crystal	symmetry	system	functional	remark	result
zinc blende BAs	-	chromium dopant on a boron site, net spin 3 μB at charge 0 and 4 μB at charge -1	HSE06	such values missed their lab check	relaxation energy in charge state 0, from the equilibrium geometry of charge state -1 0.17 eV; Huang–Rhys factor for lattice relaxation after the charge-state change -1 → 0, evaluated in charge state 0 11; effective harmonic phonon energy of the q = 0 potential energy curve in the 0/-1 configuration coordinate diagram 15 meV; relaxation energy in charge state -1, from the equilibrium geometry of charge state 0 0.16 eV; Huang–Rhys factor for lattice relaxation after the charge-state change 0 → -1, evaluated in charge state -1 10; effective harmonic phonon energy of the q = -1 potential energy curve in the 0/-1 configuration coordinate diagram 16 meV
amorphous indium gallium zinc oxide with an atomic ratio of In:Ga:Zn = 10:1:1	-	O atom (neighbours Ga at 1.89 Å (which has 4 O), In at 2.19 Å (5 O), In at 2.20 Å (5 O), In at 2.51 Å (6 O)), defect-free, quenched sample 5, 1 eV broadening, energy scale calibrated to ZnO's measured peak	r2SCAN with a full core hole	such values missed their lab check; a learned potential made the glass	O K-edge onset energy (σ = 0.25 Mb) 531.74 eV; centroid energy of the O K-edge absorption spectrum between 528 and 548 eV 538.25 eV; energy of the 1st of 4 peaks in the oxygen K-edge X-ray absorption spectrum 533.3 eV; hν at the 2nd of 4 O K-edge absorption maxima 537.1 eV; O K-edge XANES peak position (peak 3 of 4) 538.8 eV; 4th peak energy in O K-XANES (of 4 peaks) 544.7 eV
hafnium oxide HfO2	Pca2_1, no. 29	cleavage along the (100) plane, polar orthorhombic structure, axes b < c < a, cut between atomic planes 0.17 Å apart, with O outermost on both sides	r2SCAN+rVV10 on r2SCAN geometries	not checked against measurements; may depend on the slab's thickness; not fully relaxed	Griffith work of fracture after relaxation in a 1×1 in-plane cell (both fracture surfaces together) 3.99 J/m^2
reactant complex of the gas-phase reaction Ru(C2H5)Cp(CO)2 + Si(OH)(OSiH3)3 → Ru(C2H5)(OH)(CO)2 + Si(OSiH3)3(cyclo[CHCHCHCHCH])	-	singlet; second reactant: a molecular model of a lone silanol; surface modeled: silica	ωB97X-D3(BJ)	-	ΔS(298 K, 1 bar) relative to separated reactants -206.1 J/(mol K); Hirshfeld charge of the first reactant fragment 0.13 e
zinc blende GaAs	-	silver dopant on a gallium site, charge -1, spin 1/2, about C1 symmetry	HSE06	sensitive to the k-mesh	combined contribution of all silver atoms to the net spin magnetisation 0.14 electrons; combined contribution of all arsenic atoms to the net spin magnetisation 0.76 electrons; combined contribution of all gallium atoms to the net spin magnetisation 0.10 electrons
In impurity at the bcc-Mo Σ11(113)[1-10] STGB	-	one solute atom per 0.99 nm²	GGA-PBEsol	only its sign in r2SCAN was checked against measurements	Rice-Wang ΔW_sep per solute, most favorable free-surface site on either side of the fracture (< 0 embrittling) -1.14 eV
wurtzite GaN	-	arsenic-lithium pair (As_N–Li_Ga), charge +1, spin 1/2, about C1 symmetry, nucleus: As with 1 N at 2.01 Å, 1 Li at 2.32 Å and 2 Ga at 2.41 to 2.46 Å, part of the defect and with the most spin	PBEsol on HSE06 geometries	a lower, rearranged state exists	arsenic-75 quadrupolar coupling constant C_Q -216 MHz; net unpaired spin inside the atomic Voronoi polyhedron 0.338 electrons
4H-SiC	P63mc	Li on C's site, 4H polytype, quasi-cubic (k) C site, charge +1, Li relaxed off the site, like an interstitial beside a vacancy, no free-carrier scattering, 1e20 defects/cm³, 300 K, relaxation-time approximation	HSE06 (partly with r2SCAN force constants) + T-matrix and Boltzmann transport	the same calculation in r2SCAN missed its lab check on dopants that give free carriers; the defect's scattering is probably a little low; from a small supercell, whose images affect the defect strongly	phonon frequency at 50% thermal conductivity accumulation 2.4 THz; phonon MFP at 50% thermal conductivity accumulation 2200 nm
β-Si3N4(0001) functionalized with NH2 at 6.0/nm² and NH at 6.0/nm²	-	band of the antisymmetric N-B stretch of BH2 bonded to B and N (2 modes per cell) at the reacting site after the step N-H* + B2H6 → N-B2H5* + H2, 1.5 nm² cell	GGA-PBEsol	not checked against measurements; the product may have lower forms; rough, from few k-points	IR intensity per cell summed over both in-plane directions 65 km/mol
titanium silicide TiSi2	Fddd, no. 70	vacancy-mediated potassium diffusion, on Si's site, paired with a vacancy of Si, axes a < b < c	r²SCAN	not checked against measurements; activation energies built on it missed their lab check	migration barrier E_m (∥ [1-10]) 1.90 eV; upper bound on the 3D migration barrier 1.94 eV; energy of the highest solute–vacancy exchange transition state above the lowest-energy solute–vacancy pair 1.61 eV
clean Ge(001)-2×1	-	reaction Si2H6(g) → Si2H5* + H* (dissociative adsorption; Si2H5 goes to the Ge atom and H to the B atom) at the two atoms of one dimer (bare Ge and bare B), 2.56 nm² cell	RPBE//r2SCAN+rVV10	not checked against measurements	adsorption energy before reaction, E(adsorbed) − E(separated) 0.41 eV; reaction energy for the lowest-energy site found, from separated reactants to product -0.96 eV
aqueous oxidation of the Ge-Si bond of Ge(OH)-Si at a corner of a ten-atom cage cut from silicon and capped with H, as on a (111) face, with Si elsewhere (a cluster model of SiGe) by peracetic acid	-	3 further explicit waters, etchant at 1 mol/L, multistep oxidation	ωB97M-V/SMD//B3LYP-D4	this method missed its lab check; the change with temperature is unreliable; ωB97M-V's barriers for Ge and SiGe are far above those from measured etch rates	ΔG‡(80 °C, largest rise from reactants or any earlier minimum) 89.1 kJ mol⁻¹; log10 of the Eyring rate constant per bond (s⁻¹) at 80 °C and 1 M etchant -0.3
substitutional Th at the Σ9 (221)[1-10] symmetric tilt grain boundary of fcc Ir	-	one Th atom per 0.45 nm² of boundary, pulled along its normal at 0 K with the lateral lattice held, 76-site bicrystal 5.4 Å across at its narrowest with boundaries 13 Å apart, strain counted from the clean bicrystal's length, tension positive	GGA-PBEsol	-	stress along the loading direction at 0% strain -8.4 GPa; stress along the loading direction at 3% strain 7.8 GPa; stress along the loading direction at 6% strain 18.6 GPa
amorphous indium gallium zinc oxide with an atomic ratio of In:Ga:Zn = 1:2:1	-	In atom (neighbours O at 2.02, 2.14, 2.16, 2.21 and 2.25 Å; nearest metal Ga at 3.27 Å), defect-free, quenched sample 6	LAK ΔSCF on r2SCAN geometries	not checked against measurements; a learned potential made the glass	E_B(In 3d) − ⟨E_B(In 3d, defect-free film)⟩ 0.03 eV
a C vacancy near the interface of SiO2 on 4H-SiC(1-100)	-	5.6 Å into the 4H-SiC from interface 2, at a site bonded to 4 Si	HSE06	one site in one model	integrated spin density in charge state +1 1 μB; shortest distance between Si atoms on opposite sides of the vacancy, charge state +1 3.01 Å; Hirshfeld spin population of the most spin-polarized atom, Si, charge state +1 0.20 μB
amorphous SiO2 with one OH group to six Si (modelled as Si36O75H6)	-	reaction Si-OH + HBr → Si-Br + H2O of one molecule with one Si-OH bond, at one 1.61 Å bond picked as typical, with the attacked Si bonded to 4 O, and the leaving O to 1 H and 1 Si at an angle of 120° to the bond	r2SCAN+rVV10	barely checked against measurements; the glass is a bond-switching model; probably about 0.2 eV too low, to judge by coupled cluster on molecules; leaves out any barrier to the bond's final parting	energy of the activated complex relative to the free gas and the bare glass 0.90 eV; barrier height from the molecule's lowest-energy configuration adjacent to the bond 0.12 eV
wurtzite AlN	P63mc	O on N's site next to Zr on Al's site, charge -1, Cs symmetry, atom: the defect's O, with 3 Al and 1 Zr as neighbours	HSE06 at r2SCAN's lattice	-	highest local vibrational mode (LVM) frequency with only this atom allowed to move 710 cm-1
extra Sc atom in porous organosilicate glass (SiCOH) with two methyl groups to three Si	-	charge +1, mean over cells' lowest sites	r²SCAN	this method missed its lab check; the glass is a bond-switching model	distance between Sc and the closest atom 1.90 Å
amorphous Ga-Zn oxide (Ga:Zn = 1:1)	-	O atom (neighbours Ga at 1.87 Å (which has 5 O), Zn at 1.93 Å (4 O), Zn at 2.00 Å (3 O); 3.2 Å from the defect) at an O vacancy (charge 0; the missing O was bonded to 1 Ga and 3 Zn; nearest metals Zn at 1.6 Å, Zn at 1.6 Å, Zn at 1.9 Å, Ga at 2.2 Å and Ga at 3.2 Å)	HSE06 on r2SCAN geometries	such values missed their lab check; a learned potential made the glass	¹⁷O quadrupolar coupling constant C_Q 4.78 MHz; η_Q 0.58
the first transition state in the aqueous cleavage of the Y-O bond of Y(OH)2(H2O)-OY(OH)2(H2O) (a cluster model of Y2O3) by H2O2 (keeping its O-O bond)	-	3 further explicit waters, etchant at 1 mol/L, a path on which the metal first binds the new group; at this point: Y-O forms	B3LYP-D4/C-PCM	-	imaginary frequency magnitude 120 cm-1; angle between the incoming and leaving groups at the reaction center 87 °
In on Si's site near the interface of amorphous SiO2 on amorphous InGaZnO4	-	0.2 Å into the amorphous SiO2 from interface 1, at a site bonded to 4 O	r²SCAN	one site in one model; shallow levels aren't counted	preferred charge state for a Fermi level at the valence band top of amorphous InGaZnO4 0.00 e; equilibrium defect charge in the n-type limit, E_F = E_C of amorphous InGaZnO4 -1 e
interstitial Au in amorphous InGaZnO4	-	charge +1, mean over cells	DD-PBE0 on r2SCAN geometries	not checked against measurements; a learned potential made the glass	overall barrier to travel 10 Å from the most stable position 2.47 eV
amorphous In-Ga-O with In:Ga = 1:2	-	O atom (bonded to 1 In and 2 Ga; to 3 Ga without the defect; 3.89 Å from the defect) at an O vacancy (charge 0; the missing O was bonded to 2 In and 1 Ga; nearest metals Ga at 1.6 Å, In at 1.7 Å, In at 2.7 Å, In at 2.9 Å and Ga at 3.4 Å)	r²SCAN	such values missed their lab check; a learned potential made the glass; the sign means little, as η is near 1	¹⁷O quadrupolar coupling constant C_Q -3.96 MHz; η_Q 0.98
amorphous indium gallium zinc oxide with an atomic ratio of In:Ga:Zn = 3:1:1	-	O atom (neighbours In at 2.01 Å (which has 4 O), In at 2.14 Å (5 O), In at 2.24 Å (6 O); 2.52 Å from the defect) at an O vacancy (charge 0; the missing O was bonded to 2 In and 1 Ga; nearest metals In at 1.6 Å, Ga at 1.7 Å, In at 2.2 Å, In at 3.1 Å and Zn at 3.5 Å)	r²SCAN	such values missed their lab check; a learned potential made the glass; the sign means little, as η is near 1	¹⁷O quadrupolar coupling constant C_Q -2.97 MHz; η_Q 0.99